Simulation summary

- α-Al2O3 [R-3c], C on O's site, net spin 1 μB at charge -1 and 0 μB at charge -2, in a metastable form at charge -2: DD-r2SCAN configuration-coordinate difference ΔQ between the q = -1 and q = -2 equilibrium geometries 1.31 amu^½ Å, ΔR_max between charge states -1 and -2 0.11 Å
- cubic diamond (C), point defect N_{C}, M_tot = 1 μ_B at q = 0, M_tot = 0 μ_B at q = -1: DFT (r2SCAN) configuration-coordinate difference ΔQ between the q = 0 and q = -1 equilibrium geometries 0.53 amu^½ Å, ΔR_max between charge states 0 and -1 0.12 Å
- rutile (TiO2), point defect Cu_{Ti}, M_tot = 1 μ_B at q = -2, M_tot = 0 μ_B at q = -3: HISS (remark: depends on the cell's size) configuration-coordinate difference ΔQ between the q = -2 and q = -3 equilibrium geometries 1.87 amu^½ Å, ΔR_max between charge states -2 and -3 0.19 Å
- monoclinic ZrO2 [P2_1/c], point defect La_{Zr}, M_tot = 2 μ_B at q = +1, M_tot = 1 μ_B at q = 0: DFT (r2SCAN) (remark: the same atoms are lower as another defect; one charge would lose its carrier to a band) configuration-coordinate difference ΔQ between the q = +1 and q = 0 equilibrium geometries 2.15 amu^½ Å, ΔR_max between charge states +1 and 0 0.29 Å
- zincblende SiGe [F-43m], C_{Si}–H_{i} center, chemically ordered alloy, total spin moment of 0 μ_B in the +1 charge state and 1 μ_B in the 0 charge state: hybrid DFT (HSE06) (remark: the same atoms are lower as another defect) configuration-coordinate difference ΔQ between the q = +1 and q = 0 equilibrium geometries 1.65 amu^½ Å, ΔR_max between charge states +1 and 0 0.13 Å
- c-Si, C_{Si}–Cr_{i} center, N↑ − N↓ equivalent to 5 μB at q = +1 and 4 μB at q = 0, higher-lying local minimum at q = 0: HISS (remark: the pair isn't bound at some charges; a lower electronic state isn't ruled out) configuration-coordinate difference ΔQ between the q = +1 and q = 0 equilibrium geometries 0.80 amu^½ Å, ΔR_max between charge states +1 and 0 0.07 Å
- interstitial hydrogen near the interface of an Al2O3 layer on As-terminated GaAs(001), 8.8 Å into the GaAs from interface 1, the upper As-terminated (001) face of GaAs against Al2O3, bonded to 1 As + 1 Ga at charge +1, bonded to 1 Ga at charge -1: hybrid DFT (HSE06) (remark: one site in one model; this method missed its lab check; includes rebonding) configuration-coordinate difference ΔQ between the +1 and -1 charge states 10.1 amu^½ Å
- β-Si3N4, B_{Si}–Si_{N} center, on N bonded to 3 Si at 1.73 Å on average, magnetization 0 μB per cell at charge +2 and 1 μB per cell at charge +1: HISS configuration-coordinate difference ΔQ between the q = +2 and q = +1 equilibrium geometries 2.86 amu^½ Å, ΔR_max between charge states +2 and +1 0.33 Å
- beta-Ga2O3, C_{O}–V_{O} center, first O site 3-coordinate by Ga, mean 1.91 Å, second O site 4-coordinate by Ga, mean 2.01 Å, spin-only moments 1 μB (charge +1) and 0 μB (charge 0), charge +1 in a higher-lying local minimum: HISS (remark: one charge is never the lowest (negative U)) configuration-coordinate difference ΔQ between the q = +1 and q = 0 equilibrium geometries 3.24 amu^½ Å, ΔR_max between charge states +1 and 0 0.21 Å
- rhombohedral LaAlO3 [R-3c], Ca on La's site, net spin 2 μB at charge +1 and 1 μB at charge 0: hybrid DFT (HSE06) configuration-coordinate difference ΔQ between the q = +1 and q = 0 equilibrium geometries 2.36 amu^½ Å, ΔR_max between charge states +1 and 0 0.16 Å
- 4H-SiC, As_{Si}–H_{i} center, cubic-like Si lattice site (k), N↑ − N↓ = 1 at charge +1 and 0 at charge 0 (moments in μB), local-minimum but not lowest-energy structure at charge +1: HISS (remark: one charge is never the lowest (negative U)) configuration-coordinate difference ΔQ between the q = +1 and q = 0 equilibrium geometries 1.06 amu^½ Å, ΔR_max between charge states +1 and 0 0.15 Å
- MgO [Fm-3m], vacancy of O, net spin 0 μB at charge +2 and 1 μB at charge +1: HISS configuration-coordinate difference ΔQ between the q = +2 and q = +1 equilibrium geometries 1.45 amu^½ Å, ΔR_max between charge states +2 and +1 0.10 Å
- hexagonal La2O3, point defect Cr_{La}, M_tot = 3 μ_B at q = 0, M_tot = 4 μ_B at q = -1: DD-r2SCAN configuration-coordinate difference ΔQ between the q = 0 and q = -1 equilibrium geometries 9.09 amu^½ Å, ΔR_max between charge states 0 and -1 0.89 Å
- interstitial O near the interface of orthorhombic Hf0.5Zr0.5O2(100) on amorphous SiO2, 0.4 Å into the orthorhombic Hf0.5Zr0.5O2 from interface 2, bonded to 1 Hf + 1 Si + 1 Zr at charge +2, bonded to 1 Hf + 1 Si + 1 Zr at charge -2: hybrid DFT (HSE06) (remark: one site in one model; its rebonding leaves an atom further out short of a bond; the defect moves or rebonds away from this site; its depth differs with its charge; this method missed its lab check; includes rebonding) configuration-coordinate difference ΔQ between the +2 and +1 charge states 8.8 amu^½ Å
- tetragonal GeO2, point defect N_{O}, N↑ − N↓ equivalent to 0 μB at q = +5 and 1 μB at q = +4, higher-lying local minimum at q = +5: DD-r2SCAN (remark: it has rearranged away from the named sites; the same atoms are lower as another defect; an unsure charge correction) configuration-coordinate difference ΔQ between the q = +5 and q = +4 equilibrium geometries 2.63 amu^½ Å, ΔR_max between charge states +5 and +4 0.27 Å
- interstitial O near the interface of HfO2 on Si(001), 0.6 Å into the Si from interface 2, the lower (001) face of Si against HfO2, bonded to 2 Si at charge 0, bonded to 1 Hf + 1 Si at charge -2: hybrid DFT (HSE06) (remark: one site in one model; one charge is only metastable; its rebonding leaves an atom further out short of a bond; its depth differs with its charge; this method missed its lab check; includes rebonding) configuration-coordinate difference ΔQ between the 0 and -2 charge states 17.6 amu^½ Å
- interstitial H near the interface of amorphous Al2O3 on SnO(001), host a-Al2O3, depth from interface 2: 4.9 Å, bonded neighbors: 1 O at q = +1, 2 Al at q = -1: HSE06+D3(BJ) (remark: one site in one model; one charge is only metastable; its depth differs with its charge; this method missed its lab check; includes rebonding) configuration-coordinate difference ΔQ between the 0 and -1 charge states 8.9 amu^½ Å
- Ge on Si's site near the interface of HfO2/SiO2 on Si(001), 0.7 Å into the amorphous SiO2 from interface 2, the first interface of SiO2 with HfO2, at a site bonded to 4 O: hybrid DFT (HSE06) (remark: one site in one model; a metastable level; includes a wider rearrangement of the stack; not converged with the cell's size; this method missed its lab check; includes rebonding) configuration-coordinate difference ΔQ between the 0 and -1 charge states 9.3 amu^½ Å
- interstitial O near the a-La2O3/a-SiO2 interface, within amorphous La2O3, 1.8 Å off interface 1, attached to 4 La in charge state q = +2, to 4 La in charge state q = -2: hybrid DFT (HSE06) (remark: one site in one model; a metastable level; includes a wider rearrangement of the stack; the defect moves or rebonds away from this site; not converged with the cell's size; this method missed its lab check; includes rebonding) configuration-coordinate difference ΔQ between the 0 and -1 charge states 24.9 amu^½ Å
- diamond-cubic Ge [Fd-3m], Al on Ge's site next to In on Ge's site, net spin 0 μB at charge 0 and 1 μB at charge -1: hybrid DFT (HSE06) (remark: the pair isn't bound at some charges) configuration-coordinate difference ΔQ between the q = 0 and q = -1 equilibrium geometries 1.93 amu^½ Å, ΔR_max between charge states 0 and -1 0.12 Å
- B4 ZnO, point defect Pt_{Zn}, M_tot = 2 μ_B at q = +2, M_tot = 1 μ_B at q = +1: DD-r2SCAN (remark: the spin is unsure) configuration-coordinate difference ΔQ between the q = +2 and q = +1 equilibrium geometries 5.17 amu^½ Å, ΔR_max between charge states +2 and +1 0.26 Å
- HfZrO4 [Pc], W_{Hf}–H_{i} center, N↑ − N↓ equivalent to 1 μB at q = 0 and 2 μB at q = -1, higher-lying local minimum at q = 0: hybrid DFT (HSE06) configuration-coordinate difference ΔQ between the q = 0 and q = -1 equilibrium geometries 2.20 amu^½ Å, ΔR_max between charge states 0 and -1 0.12 Å
- wurtzite AlN [P63mc], Pd on Al's site, net spin 2 μB at charge +1 and 3 μB at charge 0: hybrid DFT (HSE06) configuration-coordinate difference ΔQ between the q = +1 and q = 0 equilibrium geometries 1.87 amu^½ Å, ΔR_max between charge states +1 and 0 0.22 Å
- interstitial H near the interface between nitrided SiO2 and the polar faces of 4H-SiC, 0.3 Å inside amorphous SiO2 from interface 2 between nitrided SiO2 and the (000-1) C face of 4H-SiC, coordinated by 1 N (q = +1) or 1 C (q = -1): hybrid DFT (HSE06) (remark: one site in one model; a metastable level; includes a wider rearrangement of the stack; its rebonding leaves an atom further out short of a bond; this method missed its lab check; includes rebonding) configuration-coordinate difference ΔQ between the +1 and 0 charge states 11.9 amu^½ Å